Computed values

When Mg2SiSe4 (#121) is calculated with DD-r²SCANH with spin-orbit coupling, the theoretical bandgap energy is 4.62 eV. When K2NiPdF6 (#225) is calculated with r²SCAN+U, the theoretical bandgap energy is 2.09 eV. When Cs16Lu5Al11O32 (#1) is calculated with HSE06, the theoretical bandgap energy is 5.22 eV. When Gd2ZnIn (#225) is calculated with PBE, the theoretical bandgap energy is 0.00 eV.